DFT results

According to PBEsol, tetragonal InCs₂Br₅ (P4/mmm, #123) has an enthalpy of formation of -1.50 eV atom⁻¹.

According to MS2, orthorhombic ordered Zr₀.₅Ti₀.₅B₂ (Immm, #71) (remark: doubtful: it includes the strain energy of another functional's geometry) has an enthalpy of formation of -1.01 eV atom⁻¹.